HSE06@PBE gives WMo₂S₆ (No. 8) a computed band gap of 1.33 eV. SCAN gives CuZr₂Sb₃ (No. 115) a density of states within about 0.4 eV of the Fermi level of 0.532 states/eV per atom. MACE-MPA-0+D3(BJ) (machine-learned potential) predicts that AlGaAs₂ (No. 8) has a volume of 22.9 Å³ per atom. WC gives the (112̄0) surface of InGaAsSb (No. 160) (d_slab = 6.4 Å) an electron affinity of 4.66 eV.